Simulation summary

At the HSE06 level, the FeZn(110) surface in P4/mmm (5.4 Å film) (remark: doubtful: the cells may be in different spin or electronic states, so their differences needn't come from the stated change) shows a net magnetization of 1.5 μB/atom.
According to MS-B86bl, Hf2PdNi3Al2 in P3m1 (remark: doubtful: it includes the strain energy of another functional's geometry) has a ΔHf of -0.7 eV/atom.
According to r²SCAN+SOC, substitutional silicon on the aluminum site (Si_{Al}) (next to 1 Ni and 7 Ru) in Ru₆NiAl₇ in R-3 (1 in 14) (remark: doubtful: it includes the strain energy of another functional's geometry) has a substitution energy of -0.3 eV.
At the N12-SX level, the RbNa₂H₃(010) surface in Immm (9.5 Å film) shows a calculated Eg (direct) of 3.727 eV.